Simulation summary

formula; space group; system; method; remark; result
orthorhombic Mo1 Pt2 Si3; No. 26; -; r²SCAN; -; "ρ 10.73 g/cm3; E_hull (compound itself excluded from the hull) -13 meV atom⁻¹; atomization energy per atom 5.81 eV per atom; DOS at the Fermi level 0.18 per eV per atom"
B2 AgCd; -; (110) face; r²SCAN; -; electron work function 4.41 eV
Ag2MgSnSe4; I-42m; -; an optimally tuned hybrid (PBE-based); -; "tuned short-range Fock exchange fraction α 33.0 %; Wannier spread Ω of the orbital used for tuning 2.40 Å²"
tetragonal B2 Mn5 Si1; No. 140; -; r²SCAN; -; mean atomic volume 10.1 Å3/atom
Na2HfCl6; R-3; -; r2SCAN+rVV10; -; mean atomic volume 25.3 Å3/atom
orthorhombic As2 Ga1 Ni8; No. 71; (123) face, spin-restricted; r2SCAN+rVV10; -; electron work function 4.91 eV
orthorhombic Ba5 O2 P2; No. 46; -; r2SCAN+rVV10; -; "ρ 4.68 g/cm3; E_hull (compound itself excluded from the hull) 20 meV atom⁻¹; atomization energy per atom 4.60 eV per atom"
monoclinic Ag1 P1 Pt1 S2; No. 14; -; HSE06; -; magnetic moment 0.00 Bohr magnetons per atom
orthorhombic Bi1 Ga1 O4; No. 65; -; HSE06; -; mean atomic volume 11.6 Å3/atom
monoclinic N5 Sc4 Ta1; No. 12; -; r2SCAN+rVV10; -; mean atomic volume 11.0 Å3/atom
monoclinic S1 Ta1 Te1; No. 11; -; r2SCAN+D4; -; bulk modulus B 35 GPa
Ta4GaB; P4/nbm; (201) surface; r²SCAN; -; surface energy γ 2.98 J/m2
tetragonal N3 Y1 Zr2; No. 139; -; PBEsol; -; magnetic moment 0.00 Bohr magnetons per atom
Hf2AlN MAX phase; -; Fe at an interstitial site (Fe_i); r²SCAN; with the framework broken; E_bind (single Fe interstitial) -0.87 eV
Sc4BiSe2; Cmcm; (023) surface; r²SCAN; -; electron work function 3.07 eV
cubic Al1 Cu4; No. 198; (201) face; r²SCAN; -; surface energy γ 1.72 J/m2
monoclinic calcium monoaluminate; No. 11; (010) face; band alignment in G0W0 (on r2SCAN's bands); about 0.4 eV more on a face of like energy; "IP (G0W0) 7.51 eV; electron affinity χ of the lowest-energy surface from G_0W_0 -0.79 eV"
hexagonal La1 P2 Pt2 Sr1; No. 194; -; r²SCAN; -; "ρ 8.69 g/cm3; E_hull (compound itself excluded from the hull) -3 meV atom⁻¹; atomization energy per atom 5.39 eV per atom; DOS at the Fermi level 0.21 per eV per atom"
LiBaN; Pnma; -; HSE06; -; "theoretical smallest valence-to-conduction band separation at the same k-point 1.31 eV; bandgap calculated with spin–orbit coupling (SOC) 1.31 eV"
LiTeBr4; Cccm; (010) surface; r2SCAN+rVV10; -; electron work function 5.49 eV
monoclinic Ba1 Pd2 Se4; No. 11; (001) face; r²SCAN; -; surface energy γ 0.55 J/m2
Y2MoO6; C2/c; interstitial Li; r2SCAN, against HSE06's band edges; -; "donor level below the CBM 1.09 eV; deepest defect transition level, from the nearer of the VBM and CBM 1.09 eV"
orthorhombic Al2 Au1 Th1; No. 63; (010) face; the study of adsorption in HSE06 (starting from r2SCAN's structures); -; "HSE06 adsorption energy of COOH -1.25 eV; HSE06 adsorption energy of HCOO -2.71 eV; ΔEad(COOH) − ΔEad(HCOO) from hybrid DFT (HSE06) 1.455 eV"
orthorhombic Ca3 Co2 O7; No. 36; -; r2SCAN+U; -; mean atomic volume 10.9 Å3/atom
monoclinic Ba1 O48 Sr7 Ta16; No. 8; (021) face; r²SCAN; -; surface energy γ 1.26 J/m2
Ta4InC2; Cmcm; -; RPBE; -; Ead of H using RPBE -0.96 eV
triclinic Cu7 Fe1 Lu24 O48; No. 2; -; r²SCAN; -; formation energy from the elements -3.07 eV per atom
Ag6Au7; C2/m; no spin; r2SCAN+rVV10; -; mean atomic volume 18.1 Å3/atom
tetragonal Bi1 Na1 Rb2 Se4; No. 121; -; r²SCAN; -; high-frequency dielectric constant ε∞ (r2SCAN) 5.71
beta-K2SO4-type dirubidium molybdate; -; (011) face; r2SCAN+rVV10; -; surface energy γ 0.40 J/m2
orthorhombic As2 Mg2 Zn1; No. 73; (110) face; r2SCAN+rVV10; -; surface energy γ 0.76 J/m2
La3ZrPd12; P4/mmm; -; r²SCAN; -; mean atomic volume 17.9 Å3/atom